We ran hybrid DFT (HSE06) on orthorhombic UTeBr [#59] and found that its computed energy band gap is 1.66 eV. We ran DFT (r2SCAN) on Co2Ni3As2 [Ibam] and found that its computed energy band gap is 0.00 eV. When orthorhombic FeTeS [#31] is calculated with hybrid DFT (HSE06), the computed energy band gap is 1.12 eV. When hexagonal ZnWN2 [#186] is calculated with hybrid DFT (HSE06), the computed energy band gap is 0.39 eV. When K3Na(SeO3)2 [P-3m1] is calculated with hybrid DFT (HSE06), the computed energy band gap is 5.55 eV. We ran hybrid DFT (HSE06) on rhombohedral Cu3Co3Se8 [#166] and found that its computed energy band gap is 0.00 eV. We ran DFT (r2SCAN) on monoclinic Na2CeInS4 [#10] and found that its computed energy band gap is 0.00 eV. When Ba6Sn2Ge [P-62m] is calculated with DFT (r2SCAN), the computed energy band gap is 0.00 eV.